Calculations on ordered TiNiIrGa0.5Al0.5 in P-4m2, No. 115 with r2SCAN yield a field gradient Vzz (Ir) of -9.02 ×10²¹ V/m² and a field gradient's asymmetry (Ir) of 0.27.

With r2SCAN, we obtain for Sr2IrIn3 in P63/mmc a field gradient Vzz (Ir) of -3.70 ×10²¹ V/m² and a field gradient's asymmetry (Ir) of 0.00.

With r2SCAN, we obtain for Hf3PdAu2Al3 in P-62m a field gradient Vzz (Au) of -18.9 ×10²¹ V/m², a field gradient's asymmetry (Au) of 0.00, a quadrupole coupling size (Au) of 251 MHz and a highest NQR line (Au) of 125 MHz.

Calculations on Sn6Se5S in C2/m with r2SCAN+rVV10 yield a field gradient Vzz (S) of 0.37 ×10²¹ V/m², a field gradient's asymmetry (S) of 0.58, a quadrupole coupling size (S) of 0.622 MHz and a highest NQR line (S) of 0.328 MHz.

Calculations on Pt2MnTi in Pmmm, No. 47 with r2SCAN yield a field gradient Vzz (Pt) of 10.4 ×10²¹ V/m² and a field gradient's asymmetry (Pt) of 0.35.

With r2SCAN, we obtain for AuPd6La in P4/mmm, No. 123 a field gradient Vzz (Au) of -3.21 ×10²¹ V/m² and a field gradient's asymmetry (Au) of 0.00.

Calculations on AuTaTiC in R3m, No. 160 with r2SCAN yield a field gradient Vzz (C) of 0.22 ×10²¹ V/m².

With r2SCAN, we obtain for Zn2PtPd8 in C2/m, No. 12 a field gradient Vzz (Pt) of -2.35 ×10²¹ V/m² and a field gradient's asymmetry (Pt) of 0.35.

Calculations on Ti3Ni2Ir2 in C2/m with r2SCAN yield a field gradient Vzz (Ir) of 14.1 ×10²¹ V/m² and a field gradient's asymmetry (Ir) of 0.89.

With r2SCAN, we obtain for BiRhY4 in P21/m, No. 11 a field gradient Vzz (Rh) of 15.7 ×10²¹ V/m², a field gradient's asymmetry (Rh) of 0.98, a field gradient Vzz (Bi) of -18.6 ×10²¹ V/m², a field gradient's asymmetry (Bi) of 0.21, a quadrupole coupling size (Bi) of 190 MHz and a highest NQR line (Bi) of 31.5 MHz.

With r2SCAN, we obtain for HfNiIrPt in Pmmm a field gradient Vzz (Hf) of -6.99 ×10²¹ V/m², a quadrupole coupling size (Hf) of 570 MHz and a highest NQR line (Hf) of 116 MHz.

Calculations on Ca2Pd4AuSb3 in P-4m2 with r2SCAN yield a field gradient Vzz (Au) of 8.18 ×10²¹ V/m² and a field gradient's asymmetry (Au) of 0.00.

With r2SCAN, we obtain for Sc6AuC4 in Cmcm a field gradient Vzz (Au) of 26.5 ×10²¹ V/m², a field gradient's asymmetry (Au) of 0.76, a quadrupole coupling size (Au) of 350 MHz and a highest NQR line (Au) of 191 MHz.

Calculations on Al4Ir2La3 in C2/m, No. 12 with r2SCAN yield a field gradient Vzz (Ir) of 11.1 ×10²¹ V/m², a field gradient's asymmetry (Ir) of 0.72, a quadrupole coupling size (Ir) of 220 MHz and a highest NQR line (Ir) of 119 MHz.

Calculations on IrCa6Te2 in P-62m, No. 189 with r2SCAN+rVV10 yield a field gradient Vzz (Ir) of 18.4 ×10²¹ V/m², a field gradient's asymmetry (Ir) of 0.00, a quadrupole coupling size (Ir) of 364 MHz and a highest NQR line (Ir) of 182 MHz.

With r2SCAN, we obtain for PtRu3La2Ge4 in P-4m2, No. 115 a field gradient Vzz (Pt) of -0.91 ×10²¹ V/m² and a field gradient's asymmetry (Pt) of 0.00.

Calculations on GaPtRhBa2 in P4/nmm, No. 129 with r2SCAN yield a field gradient Vzz (Pt) of 4.81 ×10²¹ V/m² and a field gradient's asymmetry (Pt) of 0.00.

Calculations on Zn6Au2Mn in C2/m, No. 12 with r2SCAN yield a field gradient Vzz (Au) of -7.08 ×10²¹ V/m² and a field gradient's asymmetry (Au) of 0.63.

Calculations on PtIr2CoLa6 in R3, No. 146 with r2SCAN yield a field gradient Vzz (Pt) of -12.9 ×10²¹ V/m² and a field gradient's asymmetry (Pt) of 0.00.

With r2SCAN+rVV10, we obtain for HgLaRbTe3 in Cmcm, No. 63 a field gradient Vzz (Hg) of -14.2 ×10²¹ V/m², a field gradient's asymmetry (Hg) of 0.43, a quadrupole coupling size (Hg) of 133 MHz and a highest NQR line (Hg) of 68.4 MHz.

Calculations on InY4 in C2/m, No. 12 with r2SCAN yield a field gradient Vzz (In) of 2.72 ×10²¹ V/m², a field gradient's asymmetry (In) of 0.73, a quadrupole coupling size (In) of 50.7 MHz and a highest NQR line (In) of 8.07 MHz.

Calculations on InPt2Mg2 in Immm, No. 71 with r2SCAN yield a field gradient Vzz (Pt) of -26.6 ×10²¹ V/m² and a field gradient's asymmetry (Pt) of 0.95.

With r2SCAN+U, we obtain for Np3Hg2KCl12 in C2/m, No. 12 a field gradient Vzz (Hg) of -4.73 ×10²¹ V/m² and a field gradient's asymmetry (Hg) of 0.05.

Calculations on AuAgY in P4/nmm, No. 129 with r2SCAN yield a field gradient Vzz (Ag) of -0.75 ×10²¹ V/m², a field gradient Vzz (Au) of -15.2 ×10²¹ V/m² and a field gradient's asymmetry (Au) of 0.00.